{"formula": "Sc2Ge2Te5", "sg": "P-3m1", "case": "P-3m1 order with 0% unlike pairs", "xc": "DFT (r2SCAN)", "remark": "doubtful: it includes the strain energy of another functional's geometry", "energy relative to the P-3m1 ordering with 29% unlike pairs [meV per atom]": 85.64}